Computed values

## RhSF (P3m1, No. 156)
r²SCAN and r²SCAN+rVV10 results
largest Pockels coefficient: 5.66 pm/V
largest n3r: 169 pm/V
largest n3r over the permittivity along the field: 18.6 pm/V

## ZnGeN2 (I-42d)
r2SCAN results
largest Pockels coefficient: 0.42 pm/V
largest n3r: 5.60 pm/V
largest n3r over the permittivity along the field: 0.56 pm/V

## La3CuGeSe7 (P63)
r²SCAN and r²SCAN+rVV10 results
largest Pockels coefficient: 1.07 pm/V
largest n3r: 24.1 pm/V
largest n3r over the permittivity along the field: 1.59 pm/V

## BeZnTe2 (I-42d, No. 122)
r²SCAN and r²SCAN+rVV10 results
largest Pockels coefficient: 1.96 pm/V
largest n3r: 39.5 pm/V
largest n3r over the permittivity along the field: 4.23 pm/V